Calculated properties

1. TaMoSe4 (tantalum molybdenum selenide) (Pmma), two-dimensional crystal, 1L nanosheet: vdW-DF2 work function 5.86 eV
2. Hf2Zr3TiN6 (C2/m), Ta substituting for Hf, 1 in 6: SOGGA density of states within about 0.4 eV of the Fermi level 0.369 states/eV per atom
3. Ta-Co compound Ta5Co (C2/m): N12 density of states within about 0.2 eV of the Fermi level 0.733 states/eV per atom
4. Fe-Co-Pt-Ni compound Fe2Co3Pt2Ni (C2): HSE12s (remark: doubtful: the cells may be in different spin or electronic states, so their differences needn't come from the stated change) density of states within about 0.4 eV of the Fermi level 0.294 states/eV per atom, spin polarisation near the Fermi level -29.04 %, largest spin moment on one atom 3.422 μB
5. Ti-Mo compound Ti3Mo2 (R-3m), (0001) slab, 13.7 Å thick: r2SCAN theoretical band gap 0.00 eV
6. Fr2WF6 (francium tungsten fluoride) (Fm-3m), Nb atom occupying a W lattice site (Nb_W), 1/4 substitution: M11-L density of states within about 0.4 eV of the Fermi level 0.929 states/eV per atom
7. Ti3Zn2Ga (C2/m), Cd substituting for Ga, 1 in 6: r2SCAN substitution energy 1.38 eV
8. ordered Ba0.5Sr1.5GeAs2 (P2_1): PET-OMAD-S (machine-learned potential) volume 27.8 Å³ per atom
9. Co-Ni compound Co3Ni (Pmmn), (1 0 0) slab, 7.9 Å thick: r2SCAN theoretical band gap 0.00 eV
10. Mn3Cu4Ge2 (manganese copper germanide) (P-62m), (10-10) slab, 17.9 Å thick: r2SCAN+rVV10 (remark: doubtful: it includes the strain energy of another functional's geometry) surface energy 1.52 J/m²
11. BaCoSi (barium cobalt silicide) (P4/nmm), neutral Si vacancy (V_Si), pure-element reservoirs, 24-atom supercell: PBEsol formation energy 3.47 eV
12. Ag2GeHgSSe3 (Cm), (0 1 0) slab, 8.3 Å thick: MS-B86bl (remark: doubtful: it includes the strain energy of another functional's geometry) surface energy 0.11 J/m²
13. Pd-Ag compound PdAg3 (Pmmn), (1 0 0) slab, 4.7 Å thick: BLYP density of states within about 0.2 eV of the Fermi level 0.381 states/eV per atom
14. CsPdBr3 (cesium palladium bromide) (C2/c): HSE06 (remark: doubtful: it includes the strain energy of another functional's geometry) formation energy -1.17 eV per atom
15. Ru-Co-Rh-Al compound Ru3Co2RhAl6 (Cmmm): PET-OMat-S (machine-learned potential) formation energy -0.70 eV per atom
16. Mo2GaC (molybdenum gallium carbide), film, in (10-10) orientation,, thickness of about 8 Å, with substitution of the outermost Ga by Al: HISS theoretical band gap 0.00 eV